Q: What does PET-MAD-S 1.6 (machine-learned potential) give for HfTaPtZn in P4mm?
A: The formation energy is -0.35 eV/atom.